Computed values

When holes in Li7TaO6 (space group R3) is calculated with HSE06+SOC, the largest ratio of power factor to scattering time at 300 K is 6.5 ×10¹⁰ W/(m K² s), the largest ratio of power factor to scattering time at 600 K is 17 ×10¹⁰ W/(m K² s) and the largest ratio of power factor to scattering time at 900 K is 21 ×10¹⁰ W/(m K² s).
When n-type carriers in MgGaAlTeSe3 (space group No. 1) is calculated with r2SCAN+SOC, the largest ratio of power factor to scattering time at 300 K is 6.6 ×10¹⁰ W/(m K² s), the largest ratio of power factor to scattering time at 600 K is 19 ×10¹⁰ W/(m K² s) and the largest ratio of power factor to scattering time at 900 K is 34 ×10¹⁰ W/(m K² s).
When electrons in Pt3Si (space group C2/m) is calculated with r2SCAN+SOC (remark: The undoped crystal's own electrons and holes change the coefficient by 10 μV/K or more up to 10²¹ per cm³ at 300 K, up to 10²¹ at 600 K and up to 10²¹ at 900 K, and the second set's often at heavier doping and lower temperature too. Those values, of which some even have their sign reversed, hang on the overlap, and on giving electrons and holes the same relaxation time), the largest ratio of power factor to scattering time at 300 K is 2.6 ×10¹⁰ W/(m K² s), the largest ratio of power factor to scattering time at 600 K is 7.4 ×10¹⁰ W/(m K² s) and the largest ratio of power factor to scattering time at 900 K is 9.1 ×10¹⁰ W/(m K² s).
When holes in CdZnSi2As4 (space group I-4) is calculated with r2SCAN+SOC, the maximum S²σ/τ at 300 K for abs(S) ≥ 100 μV/K is 9.5 ×10¹⁰ W/(m K² s) and the maximum S²σ/τ at 600 K for abs(S) ≥ 100 μV/K is 38 ×10¹⁰ W/(m K² s).
We ran r2SCAN+SOC on n-type carriers in Mo2Sb2O11 (space group No. 166) and found that its maximum S²σ/τ at 300 K for abs(S) ≥ 100 μV/K is 6.2 ×10¹⁰ W/(m K² s).
We ran r2SCAN+SOC on p-type conduction in Ag2BeSnSe4 (space group No. 82) (remark: The undoped crystal's own electrons and holes change the coefficient by 10 μV/K or more up to 10¹⁸ per cm³ at 900 K, and the second set's often at heavier doping and lower temperature too. Those values hang on the gap, and on giving electrons and holes the same relaxation time. r2SCAN usually makes a gap too narrow. HSE06 gives these bands a gap of 1.39 eV) and found that its maximum S²σ/τ at 300 K for abs(S) ≥ 100 μV/K is 18 ×10¹⁰ W/(m K² s).
When p-type conduction in SbS2 (space group No. 12) is calculated with r2SCAN+SOC, the maximum S²σ/τ at 300 K for abs(S) ≥ 100 μV/K is 11 ×10¹⁰ W/(m K² s).
When p-type conduction in LuYO2(O2) (space group No. 8) is calculated with r2SCAN+SOC, the largest ratio of power factor to scattering time at 300 K is 15 ×10¹⁰ W/(m K² s), the largest ratio of power factor to scattering time at 600 K is 40 ×10¹⁰ W/(m K² s) and the largest ratio of power factor to scattering time at 900 K is 48 ×10¹⁰ W/(m K² s).